[DFT (PBEsol)] RuIr3 [Pm-3m]: volume = 13.9 Å³ per atom